First-principles data

With RPBE, we obtain for the clean ZrN(100) surface with an adsorbed W_4 cluster (most stable configuration found, no reaction with the surface) (remark: the same calculation in r2SCAN+rVV10 missed its lab check) an island binding energy per atom with respect to well-separated adatoms (> 0 if bound) of 1.77 eV, an E_detach (one atom to an isolated adatom) of 3.25 eV, an excess energy per atom relative to the bulk metal of 2.36 eV, an energy released per atom on forming the adsorbed cluster from free gas-phase atoms (positive if exothermic) of 5.30 eV and a splitting energy into 2-atom + 2-atom adsorbed clusters of 2.99 eV.